Computed values

## BaSr2MgSi2O8 [P-3m1], Al on Si's site
r2SCAN with HSE06 band edges results
no. of unpaired electrons for defect charge 0: 1
no. of unpaired electrons for defect charge -1: 0.00